DFT results

Cu3 Ge3 P6 Sn2 (I-43m) | DFT-HSE06 | energy of formation -0.06 eV/atom
dimorphite (As4S3) (Pnma) | DFT-HSE06 | computed least direct gap 2.86 eV
CaYCrTcO6 (P21) | r2SCAN+U | largest atomic moment 2.31 μB | magnetisation 0.00 T | lead of parallel spins over the best other order -80 meV per magnetic atom
Al3Ti4Ta2NbO20 (C2/m) | DFT-r2SCAN | density 4.90 g/cm³ | energy above competing phases 16 meV/atom | cohesive energy 6.84 eV/atom
Bi2 Co3 Li1 Sn1 Zr3 (P3m1), (10-11)-oriented surface, nonmagnetic calculation | r2SCAN+rVV10 (remark: may be polar) | surface energy 1.87 J/m2
Ba2 N2 Zn1 (I4/mmm), temperature: 600, bands: hse06, carriers: electrons, doping: 19 | perturbation theory (r2SCAN) | electronic permittivity, as AMSET was given it 6.4
A15 W₃Si | DFT-r2SCAN | volume 14.8 Å³/atom
Ca2 Pb1 Se4 Sr1 (P4/mmm) | DFT-r2SCAN | energy of formation -1.91 eV/atom
Be2PH (R-3m) | an optimally tuned hybrid | computed band gap 2.70 eV
Al2 K1 Na1 Sb8 (Pm) | r2SCAN+rVV10 | density 4.78 g/cm³ | energy above competing phases 27 meV/atom | cohesive energy 2.90 eV/atom
Ge1 Hg1 S1 (Imm2) | r2SCAN+rVV10 | computed band gap 0.00 eV
C3 Tc2 Zr2 (C2/m) | DFT-PBEsol | energy of formation -0.57 eV/atom
Bi1 Br1 Nd1 (P4/nmm), (1 0 0)-oriented surface | r2SCAN+rVV10 | surface energy 0.43 J/m2
N4 Si2 Ta1 (R3m) | DFT-r2SCAN | density 6.35 g/cm³ | energy above competing phases 109 meV/atom | cohesive energy 6.39 eV/atom | states at Fermi level 0.18 per eV per atom
Al1 Ga1 Os3 Si3 (P-1), temperature: 300 | Boltzmann equation in PET-MAD, on a structure that the potential relaxed and DFT didn't | share of the lattice thermal conductivity that is tunnelling between modes at 300 K by the Boltzmann equation in a learned potential 2.75 % | share of the heat-carrying phonons' scattering that is by four-phonon collisions at 300 K by the Boltzmann equation in a learned potential 3.7 % | free path beyond which half of the heat is carried at 300 K by the Boltzmann equation in a learned potential 66.0 nm | lattice thermal conductivity along a at 300 K by the Boltzmann equation in a learned potential 8.54 W/(m K) | lattice thermal conductivity along b at 300 K by the Boltzmann equation in a learned potential 8.31 W/(m K) | lattice thermal conductivity along c at 300 K by the Boltzmann equation in a learned potential 8.61 W/(m K)
Co1 H3 Ni5 (P31m) | DFT-r2SCAN | volume 7.7 Å³/atom
lithium-intercalated graphite (LiC₆) | DFT-r2SCAN | volume 8.4 Å³/atom
Si1 Zn4 (I4/m) | DFT-r2SCAN | energy of formation 0.18 eV/atom
B4 Mo1 Ti1 (P6/mmm), spin-orbit: if heavy | r2SCAN with the coupling to phonons | Sommerfeld coefficient γ in r2SCAN, with any correction for spin-orbit coupling 8.79 mJ/(mol K²)
LaGdCuTiO6 (Pc) | r2SCAN+U, with HSE06's ε∞ | static permittivity 44.5
KCdInSe3 (Cc) | r2SCAN+rVV10 | density 4.64 g/cm³ | energy above competing phases 1 meV/atom | cohesive energy 3.15 eV/atom
tungsten silicide (WSi₂) (P6₂22) | Boltzmann transport in two models of scattering (r2SCAN's bands fitted to HSE06's, with spin-orbit coupling) | two-signed Seebeck coefficient at 600 K 29 μV/K
S3 Zr2 (R-3) | r2SCAN+rVV10 | volume 20.8 Å³/atom
ZnAl2S4 (Fd-3m) | DFT-HSE06 | energy of formation -1.18 eV/atom
Ca1 Ge2 S2 (R-3m) | r2SCAN+rVV10 | density 3.45 g/cm³ | energy above competing phases 33 meV/atom | cohesive energy 4.39 eV/atom | states at Fermi level 0.01 per eV per atom
Cd3 O8 Sb2 (P-1) | DFT-r2SCAN | computed band gap 1.30 eV
H6 Ni1 Pd1 Sr2 (Fm-3m) | DFT-r2SCAN | volume 10.5 Å³/atom
Ti₅Al₂C₃ MAX phase | DFT-r2SCAN | energy of formation -0.85 eV/atom
α-germanium(II) telluride | r2SCAN+D4 | density 5.94 g/cm³; vs experiment: density = 6.14 g/cm³
RbMoBr4 (P21/c) | DFT-r2SCAN | volume 33.0 Å³/atom
Ni2SiAs (Pmn21) | DFT-r2SCAN | net moment 0.00 μB/atom
Nb3 O1 Ti1 (P4/nmm), (0 0 1)-oriented surface | DFT-PBEsol | surface energy 1.15 J/m2